DFT results

Formula	Symmetry	Functional	Result
MgPt2Zn2	P4/mbm	DFT-r2SCAN	states at Fermi level with spin-orbit coupling 0.23 per eV per atom; cohesive energy with spin-orbit coupling 3.61 eV/atom
Cl6LiNaPa	P-31c	r2SCAN+rVV10	energy of formation -2.2 eV per atom